Computed values

Q: What does r²SCAN give for a Zn atom (with a share of the trapped electrons; neighbours O at 1.95, 1.96 and 2.05 Å; nearest metal Ga at 2.65 Å; 1.91 Å from the defect) at an O vacancy holding one H (charge -1; as H on metal; the missing O was bonded to 1 In, 1 Ga and 2 Zn; nearest metals Ga at 1.5 Å, Zn at 1.9 Å, In at 2.0 Å, Zn at 2.7 Å and Zn at 2.8 Å) in amorphous In-Ga-Zn-O (In:Ga:Zn = 5:1:6) (remark: a learned potential made the glass; it may ionize in a larger cell; metals trap two of the electrons, and in HSE06 such forms are almost never as stable as charge +1)?
A: The gain ΔNs in sphere-integrated s-state occupation, referenced to the same atom in the defect-free system is 0.04.

Task: estimate the HSE06 ΔSCF on r2SCAN+rVV10 geometries result for an N atom (in C2H6N; bonded to 2 C, and to Zr of the surface; N-C 1.44 to 1.45 Å, N-surface Zr 2.09 Å) of the adsorbed product of the step Hf(NMe2)3* → Hf(NMe2)2* + NMe2* (earlier: Hf(NMe2)4 dissociates at its bond to NMe2) on clean (-111) face of ZrO2 in the monoclinic phase (0.75 nm⁻² coverage) (remark: not checked against measurements; the product may have lower forms).
Answer: N 1s core-electron binding energy shift (ΔCEBE) relative to N coordinated by 2 C and one Hf in the free TDMAH molecule -0.93 eV

Task: estimate the HISS result for a vacancy on the Hf sublattice paired with interstitial H in monoclinic hafnia (total magnetic moment 1 μB for q = -2 and 0 μB for q = -3) (remark: one charge is never the lowest (negative U); such values missed their lab check).
Answer: reorganization energy in charge state -2, from the optimized geometry of charge state -3 1.56 eV, S (q = -2, from the q = -3 geometry) 41, effective vibrational quantum ħΩ at charge -2 along the generalized coordinate Q between charge states -2 and -3 34 meV, reorganization energy in charge state -3, from the optimized geometry of charge state -2 1.77 eV, S (q = -3, from the q = -2 geometry) 45 and effective vibrational quantum ħΩ at charge -3 along the generalized coordinate Q between charge states -2 and -3 36 meV

Task: estimate the harmonic transition-state theory on RPBE//rev-vdW-DF2 result for the reaction IrCl(CO)3* → IrCl(CO)2* + CO* on Al/Ir-terminated IrAl(110) precovered with 5.9 Cl per nm² (slab area 1.02 × 10⁻¹⁴ cm² per cell) (remark: the surface itself rearranges; the layer rearranges into a higher form than its reference, and a lower one may exist; may be too fast, as any rise to the separated fragments isn't counted; further bonds break past the saddle).
Answer: common logarithm of the reaction probability per surface collision from the gas phase at 300 °C, layer blocking not included -11.6

Q: What does HSE06 on r2SCAN geometries give for Ti interstitial in a-Al3O3N (energetically preferred site of each cell, arithmetic mean over cells) (remark: not checked against measurements; a learned potential made the glass)?
A: The transition level ε(4+/3+) measured from the VBM is 2.14 eV, the transition level ε(3+/2+) measured from the VBM is 2.60 eV, the transition level ε(2+/+) measured from the VBM is 3.39 eV and the transition level ε(+/0) measured from the VBM is 3.73 eV.

Q: What does PBEsol give for N at a vacancy of Ni near Ni on Al's site in Ni2Al3 [P-3m1] (replacing one 1a Al atom) (remark: not checked against measurements)?
A: The formation energy relative to that of off-center N on Al's site, at the 1a Al site is -0.83 eV.

Task: estimate the HSE06 result for N-site S paired with a vacancy on the N sublattice in cubic boron nitride (charge +1, spin 1/2, about Cs symmetry, nucleus: N with 4 B at 1.55 to 1.58 Å, 3.14 Å from the atom with the most spin, mean of 2 alike) (remark: a lower, rearranged state exists; the sign means little, as η is near 1).
Answer: e²Qq/h (¹⁴N) 0.65 MHz and asymmetry parameter of the electric-field-gradient (EFG) tensor 0.95

Q: What does HSE06-D3(BJ)//r2SCAN+rVV10 give for the reaction Si2H6(g) → SiH3* + SiH3* (dissociative adsorption; SiH3 goes to the Sb atom and SiH3 to the Ga atom) at two bonded surface atoms (bare Ga and bare Sb) on clean GaSb(110) surface (slab model with a 1.58 nm² lateral cell) (remark: r2SCAN+rVV10 missed its lab check on barriers)?
A: The ΔE‡ (from the adsorbed state) is 1.54 eV, the TS energy vs. separated reactants is 0.74 eV, the reverse activation barrier Ea(rev) is 1.91 eV and the ΔE‡_overall, largest rise from any state to a subsequent one is 1.54 eV.

Q: What does HSE06 give for substitutional hafnium on the silicon site in the vicinity of the polar-face 4H-SiC/SiO2 interface (2.5 Å into the amorphous SiO2 from interface 2, the C face, (000-1), of 4H-SiC against SiO2, at a site bonded to 1 C + 3 O) (remark: one site in one model; includes a wider rearrangement of the stack; its rebonding leaves an atom further out short of a bond; this method missed its lab check)?
A: The disproportionation energy U_eff for 2 D^q → D^(q+1) + D^(q−1), q = +1 is 1.72 eV, the disproportionation energy U_eff for 2 D^q → D^(q+1) + D^(q−1), q = 0 is -0.36 eV and the disproportionation energy U_eff for 2 D^q → D^(q+1) + D^(q−1), q = -1 is 1.21 eV.

Q: What does RPBE//r2SCAN+rVV10 give for the etch step (*N)2(*NH)SiCl + HF(g) → (*N)(*NH)SiClF + *NH (HF breaking the Si-N back bond (to *N)) on β-phase Si3N4 (0001) surface functionalized with NH2 at 6.0 groups/nm² and NH at 6.0 groups/nm² (simulation box with 1.50 nm² in-plane area) (remark: r2SCAN+rVV10 missed its lab check on barriers; a higher saddle may lie on the way; the saddle covers only a later part of the step; the saddle covers only part of the step)?
A: The backward barrier is 0.39 eV.

Q: What does HSE06 give for substitutional Se on the S site in a freestanding pentagonal PdS2 monolayer (remark: a hybrid suits the metal reservoir poorly; a lower bound, as the guest's own compounds aren't counted; not checked against measurements)?
A: The uncharged-defect formation energy (S-rich, μ_Se from solid Se) is 0.05 eV and the uncharged-defect formation energy (Pd-rich, μ_Se from solid Se) is -0.59 eV.

Task: estimate the r2SCAN ΔSCF on r2SCAN+rVV10 geometries result for an O atom (bonded to H and C, and to 2 Ta of the surface) of intact adsorbed hexafluoroacetylacetone (enol) on bare Ta(110) (coverage 0.81 per nm²) (remark: its lab check passed, but had no case like this).
Answer: BE(O 1s) relative to the Fermi edge with single-line experimental calibration 534.26 eV